First-principles data

Ba4Nb2O9 in P-62m; HSE06; computed direct band gap 4.92 eV; computed band gap with SOC 4.91 eV
cubic NbBaO3, (100) surface; PET-MAD, on structures that it relaxed and DFT didn't (remark: on the BaO side of (100), O next to Ba, H to Ba and O); energy barrier for H2O(ads) dissociation from a machine learning force field (MLFF), with structures optimised by the same model 0.00 eV; MLIP transition-state energy for H2O dissociation on MLIP-relaxed structures -1.09 eV